Simulation summary

DFT-r2SCAN gives a substitutional selenium impurity at the oxygen site (Se_O) in paratellurite (O2Te) a d_min(Se–Te), q = -2 of 2.49 Å and an off-center distance of the Se dopant, charge state -2 of 0.41 Å.
DFT-HSE06 gives a substitutional strontium impurity at the calcium site (Sr_Ca) in fluorite CaF2 (remark: this charge state isn't settled) a d_min(Sr–F), q = +1 of 2.39 Å and an off-center distance of the Sr dopant, charge state +1 of 0.06 Å.
RPBE//rev-vdW-DF2 predicts that the reaction TiCpCl3* → Ti(cyclo[CCHCHCHCH])Cl3* + H* on Si-terminated C54-TiSi2(111) precovered with 17.6 Ti per nm² (periodic surface cell of 1.36 square nanometres) (remark: only an estimate, as no saddle converged; it binds differently on the clean surface; further bonds break past the saddle) has an ETS(covered) − ETS(clean), both relative to the gas phase of -3.84 eV.
harmonic transition-state theory on optB88-vdW//rev-vdW-DF2 predicts that AlH(N(CH3)2)* → Al(N(CH3)2)* + H* on the Al/Ru-terminated RuAl(110) surface (remark: the same calculation in rev-vdW-DF2 missed its lab check on barriers) has a log10 of the forward rate coefficient in s⁻¹ at 200 °C of 11.7, a log10 of the forward rate coefficient in s⁻¹ at 300 °C of 12.0 and a log10 of the forward rate coefficient in s⁻¹ at 400 °C of 12.2.
r2SCAN+rVV10//rev-vdW-DF2 gives solid Al(C13H25N2)(C4H9)2 (C13H25N2 has SMILES CC(=CC(C)=NC(C)(C)C)[N-]C(C)(C)C, C4H9 has SMILES [CH2-]C(C)C) (P21/c molecular crystal with 4 formula units in the primitive unit cell) (remark: the same calculation in rev-vdW-DF2 missed its lab check on differences between like compounds) a ΔE_sub (static, no vibrations) of 138.6 kJ/mol and a sublimation enthalpy at 298 K, estimated as the static lattice energy magnitude minus 2RT of 133.6 kJ/mol.
RPBE at r2SCAN's lattice predicts that the silicon-magnesium pair (Si_Al–Mg_Al) in wurtzite AlN (C1 geometry, q = +1) has an average Si–N bond length over 4 bonds to the defect Si of 1.774 Å.
r2SCAN on r2SCAN+rVV10 geometries predicts that substitutional lutetium at the Hf site in the 180° polarization domain wall lying on (010) in Pca2_1 Hf0.5Zr0.5O2 (Pbca-like wall with tetragonal mode reversed and polar layers in registry, layered cation order along c, q = -1, defect at (0, 0, 0) in the nonpolar parent cell, one defect per 53 Å² of wall) (remark: not checked against measurements; uncorrected for its images' field, which can attract the wall) has a defect–domain-wall binding energy (positive = attractive) of 0.038 eV and an abs(E_domain 1 − E_domain 2) of the defect of 0.000 eV.
HSE06 (partly with r2SCAN force constants) + T-matrix predicts that a substitutional iron impurity at the indium site (Fe_In) in GaInO4Zn [#160] (ordered structure, charge state +1, 4 unpaired electrons) (remark: not checked against measurements; the defect's scattering is probably a little low; a charged defect's resonance can depend on the cell's size; leaves out scattering by the defect's spin or reorientation; the change in the bonds probably reaches beyond the atoms calculated; the real, disordered material conducts heat much less well) has a lowest resonance frequency of phonon scattering from scattering phase shifts, sharp and broad resonances alike of 3.5 THz.
DFT-HSE06 predicts that a Si dangling bond (backed by two O and one Si) with added NH2 near the interface of SiO2 on Si0.75Ge0.25(110) strained to Si (1.4 Å into the amorphous SiO2 from interface 1) (remark: one site in one model; the site was built around H, so may be tight; a lower structure may be missing; not checked against measurements) has an energy of the passivation reaction with N2 and H2 molecules as atom reservoirs, Fermi level at the mid-gap of Si0.75Ge0.25, exothermic < 0 of -2.84 eV and a NH3-based passivation reaction energy with 1/2 H2 by-product (negative if exothermic), Fermi energy at mid-gap of Si0.75Ge0.25 of -1.73 eV.
DFT-r2SCAN gives decohesion between adjacent (010) planes in Cu3Sn [#59] (D0_a, b < c < a, cleavage between layers d = 2.14 Å apart, Cu and Sn both in the outermost layer of each face) a normal traction Tn at rigid opening δ = 0.15 Å of 9.88 GPa, a normal traction Tn at rigid opening δ = 0.3 Å of 15.1 GPa, a normal traction Tn at rigid opening δ = 0.45 Å of 16.8 GPa, a normal traction Tn at rigid opening δ = 0.53 Å of 17.0 GPa, a normal traction Tn at rigid opening δ = 0.6 Å of 16.8 GPa and a normal traction Tn at rigid opening δ = 0.8 Å of 15.0 GPa.
rev-vdW-DF2 predicts that a bilayer of SnSSe (Se-Sn-S from the bottom) on ZrS2 in AbC BaC stacking (sites lettered from the bottom, anions in capitals, strained to a common lattice) (remark: not checked against measurements; sensitive to the choice of valence shells) has a total energy minus that of the AbC AcB-stacked structure of 16.70 meV per unit cell and an interlayer distance between facing atomic planes of 3.086 Å.
DFT-PBEsol predicts that the band of the C-H stretch of CH3 bonded to N (the 2nd highest in wavenumber of 7 such; 2 modes per cell) at the reacting site after the step Ta(NMe2)5 → Ta(NMe2)4* + NMe2* on Ru(0001) (clean) (slab model with a cell area of 1.0 nm²) (remark: another conformer than in r2SCAN+rVV10; the product may have lower forms) has an average bond length for the stretching mode of 1.101 Å.